Calculations on Li4SbS2Br3 in C2/m, No. 12 with r²SCAN+D4 yield a magnetic moment per atom of 0.00 μ_B/atom. Calculations on the lithium copper fluoride LiCu2F6 in C2, No. 5 with r²SCAN yield a D_calc of 4.55 g/cc and an energy of cohesion of 3.70 eV/atom. With r²SCAN, we obtain for Lu4BiO4Br in Cmmm a D_calc of 9.67 g/cc, an energy relative to competing phases of 20 meV/atom and an energy of cohesion of 6.27 eV/atom. With r²SCAN, we obtain for CdZnMnTe3 in Imm2 a D_calc of 5.38 g/cc, an energy relative to competing phases of 10 meV/atom and an energy of cohesion of 2.66 eV/atom.